Computed values

compound & symmetry & method & mh* (ab plane) [mₑ] & c-axis hole effective mass [mₑ] \\
\hline
rhombohedral zinc gallium aluminum selenide (Zn3GaAlSe6) & R3 & r²SCAN & 3.3 & 0.46 \\